Simulation summary

* cubic Mo3Al2C (space group P4132), r2SCAN-optimized geometry: r²SCAN + SOC + Boltzmann transport with a constant mean free path (remark: the same calculation in r2SCAN missed its lab check) apparent carrier density from the size of the mean Hall coefficient at 295 K 0.778 ×10²² cm⁻³, Hall mobility at 295 K per nm of mean free path 3.28 cm²/(V s)